Simulation summary

Compound  Space group  System  Functional  Remark  Result
4H-silicon carbide  P6_3mc, hexagonal  Pt-for-Si substitution, Si(h) site, total magnetization 2 μ_B (q = 0) and 3 μ_B (q = -1)  r2SCAN + one-dimensional multiphonon theory with HSE06 coupling  the spin is unsure; other routes probably dominate; such values missed their lab check badly, and real capture can be far faster  σn(T = 300 K) for direct multiphonon capture of an electron at a defect of charge 0 1.6e-19 cm²
gaseous SnCl2(NH3)⁺  -  doublet, cation of: amminedichlorotin  ωB97X-D3(BJ)  -  tin–chlorine distance (centre to ligand) 2.278 Å; R_Sn–N 2.245 Å; angle between two Sn–Cl bonds 115 °; Cl–Sn–N angle 96 °
hexafluorobutadiene adsorbed on bare CoSi2(111), ending in a Si-Co-Si trilayer  -  coverage 0.91 per nm², reacted: split into C4F5 (on Co and Si) and F (on Si), 1 C-F bond opened  rev-vdW-DF2  not checked against measurements; other products may be lower  reaction energy for chemisorption from the gas, with reaction at the surface (negative = exothermic) -3.11 eV
gas-phase dissociative ionization e⁻ + InMe2(iBu) → InMe(iBu)⁺ + CH3 + 2 e⁻  -  -  B2GP-PLYP-D3(BJ)//ωB97X-D3(BJ)  not checked against measurements  thermochemical threshold at 0 K 8.14 eV